DFT results

formula & symmetry & theory & result \\
\hline
Al$_{16}$Rh$_{7}$Sc$_{6}$ & Fm$\bar{3}$m & r2SCAN & 1D u$_{rms}$(Sc) at 0 K 0.049 angstrom; 1D u$_{rms}$(Rh) at 0 K 0.037 angstrom; 1D u$_{rms}$(Al) at 0 K 0.050 angstrom \\
Sr2Ag2ZrS5 & C2/m & r2SCAN & 1D u$_{rms}$(Ag) at 0 K 0.058 angstrom; 1D u$_{rms}$(Sr) at 0 K 0.045 angstrom; 1D u$_{rms}$(Zr) at 0 K 0.043 angstrom; 1D u$_{rms}$(S) at 0 K 0.054 angstrom \\
tetragonal Ni$_{2}$BaAs$_{2}$ & I4/mmm & r2SCAN & 1D u$_{rms}$(Ba) at 0 K 0.041 angstrom; 1D u$_{rms}$(Ni) at 0 K 0.051 angstrom; 1D u$_{rms}$(As) at 0 K 0.045 angstrom \\
LiMn$_{3}$H$_{6}$Se$_{8}$O$_{24}$ & R$\bar{3}$ & r2SCAN+U & 1D u$_{rms}$(Li) at 0 K 0.096 angstrom; 1D u$_{rms}$(Mn) at 0 K 0.042 angstrom; 1D u$_{rms}$(H) at 0 K 0.129 angstrom; 1D u$_{rms}$(Se) at 0 K 0.043 angstrom; 1D u$_{rms}$(O) at 0 K 0.066 angstrom \\
Rb$_{2}$TeSe$_{2}$ & Cmc2$_{1}$ & r2SCAN+rVV10 & 1D u$_{rms}$(Rb) at 0 K 0.055 angstrom; 1D u$_{rms}$(Te) at 0 K 0.044 angstrom; 1D u$_{rms}$(Se) at 0 K 0.052 angstrom \\
Ni2Ge & Pnma & r2SCAN & 1D u$_{rms}$(Ni) at 0 K 0.044 angstrom; 1D u$_{rms}$(Ge) at 0 K 0.040 angstrom \\
Ni3Sn-type SnMn$_{3}$ & - & r2SCAN & 1D u$_{rms}$(Mn) at 0 K 0.046 angstrom; 1D u$_{rms}$(Sn) at 0 K 0.036 angstrom \\
SnCu$_{4}$Mn & F$\bar{4}$3m & r2SCAN & 1D u$_{rms}$(Mn) at 0 K 0.050 angstrom; 1D u$_{rms}$(Cu) at 0 K 0.045 angstrom; 1D u$_{rms}$(Sn) at 0 K 0.038 angstrom \\
CrAl$_{3}$S$_{6}$ & R3 & r2SCAN & 1D u$_{rms}$(Al) at 0 K 0.052 angstrom; 1D u$_{rms}$(Cr) at 0 K 0.041 angstrom; 1D u$_{rms}$(S) at 0 K 0.048 angstrom \\
Cd4Al6O12S & I-43m & r2SCAN & 1D u$_{rms}$(Cd) at 0 K 0.040 angstrom; 1D u$_{rms}$(Al) at 0 K 0.044 angstrom; 1D u$_{rms}$(O) at 0 K 0.058 angstrom; 1D u$_{rms}$(S) at 0 K 0.051 angstrom \\
Gd$_{5}$O$_{10}$Se$_{2}$Br$_{3}$ & C2/m & r2SCAN & 1D u$_{rms}$(Gd) at 0 K 0.032 angstrom; 1D u$_{rms}$(Se) at 0 K 0.038 angstrom; 1D u$_{rms}$(Br) at 0 K 0.052 angstrom; 1D u$_{rms}$(O) at 0 K 0.062 angstrom \\
CuBa$_{2}$TeO$_{6}$ & I4/mmm & r2SCAN & 1D u$_{rms}$(Ba) at 0 K 0.035 angstrom; 1D u$_{rms}$(Cu) at 0 K 0.041 angstrom; 1D u$_{rms}$(Te) at 0 K 0.028 angstrom; 1D u$_{rms}$(O) at 0 K 0.061 angstrom \\
BiBa$_{2}$F$_{8}$ & Imm2 & r2SCAN & 1D u$_{rms}$(Ba) at 0 K 0.038 angstrom; 1D u$_{rms}$(Bi) at 0 K 0.036 angstrom; 1D u$_{rms}$(F) at 0 K 0.070 angstrom \\
zircon-type ZrSiO$_{4}$ & - & r2SCAN & 1D u$_{rms}$(Zr) at 0 K 0.031 angstrom; 1D u$_{rms}$(Si) at 0 K 0.038 angstrom; 1D u$_{rms}$(O) at 0 K 0.053 angstrom \\
RhScSi & Pnma & r2SCAN & 1D u$_{rms}$(Sc) at 0 K 0.045 angstrom; 1D u$_{rms}$(Rh) at 0 K 0.034 angstrom; 1D u$_{rms}$(Si) at 0 K 0.047 angstrom \\
Mn$_{2}$BaO$_{4}$ & P2$_{1}$/m & r2SCAN+U & 1D u$_{rms}$(Ba) at 0 K 0.037 angstrom; 1D u$_{rms}$(Mn) at 0 K 0.040 angstrom; 1D u$_{rms}$(O) at 0 K 0.057 angstrom \\
CaBa$_{2}$B$_{6}$O$_{12}$ & R$\bar{3}$ & r2SCAN & 1D u$_{rms}$(Ba) at 0 K 0.039 angstrom; 1D u$_{rms}$(Ca) at 0 K 0.048 angstrom; 1D u$_{rms}$(B) at 0 K 0.056 angstrom; 1D u$_{rms}$(O) at 0 K 0.063 angstrom \\
C15 Cu$_{2}$Mg & - & r2SCAN & 1D u$_{rms}$(Mg) at 0 K 0.060 angstrom; 1D u$_{rms}$(Cu) at 0 K 0.044 angstrom \\
Sr$_3$InRhO$_6$ & R$\bar{3}$c & r2SCAN & 1D u$_{rms}$(Sr) at 0 K 0.038 angstrom; 1D u$_{rms}$(In) at 0 K 0.033 angstrom; 1D u$_{rms}$(Rh) at 0 K 0.029 angstrom; 1D u$_{rms}$(O) at 0 K 0.056 angstrom \\
CuAlTeSe & I212121 & r2SCAN & 1D u$_{rms}$(Cu) at 0 K 0.054 angstrom; 1D u$_{rms}$(Al) at 0 K 0.053 angstrom; 1D u$_{rms}$(Te) at 0 K 0.038 angstrom; 1D u$_{rms}$(Se) at 0 K 0.043 angstrom \\
Al$_{3}$Fe$_{2}$Si & Fd$\bar{3}$m & r2SCAN & 1D u$_{rms}$(Fe) at 0 K 0.038 angstrom; 1D u$_{rms}$(Al) at 0 K 0.050 angstrom; 1D u$_{rms}$(Si) at 0 K 0.047 angstrom \\
GaNa$_{3}$B$_{4}$O$_{9}$ & P2$_{1}$/m & r2SCAN & 1D u$_{rms}$(Na) at 0 K 0.066 angstrom; 1D u$_{rms}$(Ga) at 0 K 0.038 angstrom; 1D u$_{rms}$(B) at 0 K 0.052 angstrom; 1D u$_{rms}$(O) at 0 K 0.056 angstrom \\
FeZnP$_{2}$O$_{7}$ & P$\bar{1}$ & r2SCAN+U & 1D u$_{rms}$(Zn) at 0 K 0.044 angstrom; 1D u$_{rms}$(Fe) at 0 K 0.044 angstrom; 1D u$_{rms}$(P) at 0 K 0.039 angstrom; 1D u$_{rms}$(O) at 0 K 0.058 angstrom \\
CeLi$_{2}$P$_{2}$ & P$\bar{3}$m1 & r2SCAN & 1D u$_{rms}$(Li) at 0 K 0.090 angstrom; 1D u$_{rms}$(Ce) at 0 K 0.034 angstrom; 1D u$_{rms}$(P) at 0 K 0.052 angstrom \\
OsCrSr$_{2}$O$_{6}$ & R$\bar{3}$ & r2SCAN+U & 1D u$_{rms}$(Sr) at 0 K 0.040 angstrom; 1D u$_{rms}$(Cr) at 0 K 0.035 angstrom; 1D u$_{rms}$(Os) at 0 K 0.024 angstrom; 1D u$_{rms}$(O) at 0 K 0.058 angstrom \\
InGeSbO$_{6}$ & P4$_{2}$nm & r2SCAN & 1D u$_{rms}$(In) at 0 K 0.031 angstrom; 1D u$_{rms}$(Ge) at 0 K 0.033 angstrom; 1D u$_{rms}$(Sb) at 0 K 0.028 angstrom; 1D u$_{rms}$(O) at 0 K 0.053 angstrom \\
CrInMnS$_{4}$ & Imma & r2SCAN & 1D u$_{rms}$(Mn) at 0 K 0.047 angstrom; 1D u$_{rms}$(In) at 0 K 0.040 angstrom; 1D u$_{rms}$(Cr) at 0 K 0.042 angstrom; 1D u$_{rms}$(S) at 0 K 0.050 angstrom \\
BaNa$_{4}$Cl$_{6}$ & Cmcm & r2SCAN+rVV10 & 1D u$_{rms}$(Na) at 0 K 0.072 angstrom; 1D u$_{rms}$(Ba) at 0 K 0.044 angstrom; 1D u$_{rms}$(Cl) at 0 K 0.062 angstrom \\
rocksalt RbF & - & r2SCAN & 1D u$_{rms}$(Rb) at 0 K 0.052 angstrom; 1D u$_{rms}$(F) at 0 K 0.075 angstrom \\
Ba5Nb4O15 & P-3m1 & r2SCAN & 1D u$_{rms}$(Ba) at 0 K 0.036 angstrom; 1D u$_{rms}$(Nb) at 0 K 0.032 angstrom; 1D u$_{rms}$(O) at 0 K 0.060 angstrom \\
LaBS$_{3}$ & Pna2$_{1}$ & r2SCAN & 1D u$_{rms}$(La) at 0 K 0.038 angstrom; 1D u$_{rms}$(B) at 0 K 0.062 angstrom; 1D u$_{rms}$(S) at 0 K 0.055 angstrom \\
GaCoZr & P$\bar{6}$2m & r2SCAN & 1D u$_{rms}$(Zr) at 0 K 0.036 angstrom; 1D u$_{rms}$(Co) at 0 K 0.041 angstrom; 1D u$_{rms}$(Ga) at 0 K 0.040 angstrom \\